According to DFT-PBE, Sc5Al9Si4 [C2/m] has a magnetic moment of 0.00 μB per atom.

At the r2SCAN+rVV10 level, monoclinic UO2Cl [C2/m, No. 12] shows a magnetic moment of 0.00 μB per atom.

According to DFT-PBE, tetragonal NpRh2Ge2 [I4/mmm, No. 139] has a largest atomic moment of 3.75 μB, a magnetisation of 0.56 T, a size of the spin polarisation at Fermi level of 60 % and a lead of parallel spins over the best other order of 26 meV per magnetic atom.

At the r2SCAN+rVV10 level, tetragonal FeMoO4Cl [P4/nmm, No. 129] shows a density of 3.69 g/cm³, an energy above competing phases of 9 meV/atom and a cohesive energy of 5.20 eV/atom.